- monoclinic HfO2 (P21/c), C on O's site next to C on O's site, charge +1, spin 1/2, on the O site with 3 Hf at a mean 2.08 Å and the O site with 3 Hf at a mean 2.08 Å, about C1 symmetry, nucleus: Hf with 5 O at 2.08 to 2.18 Å and 2 C at 2.22 to 2.29 Å, 2.29 Å from the atom with the most spin: PBEsol on HSE06 geometries (remark: hardly checked against measurements for such a metal; the orbital term is left out, and may be large; the isotropic part lacks core polarization) isotropic ¹⁷⁷Hf hyperfine coupling a -15.9 MHz, axial ¹⁷⁷Hf hyperfine coupling b (A∥ = a + 2b) 14.7 MHz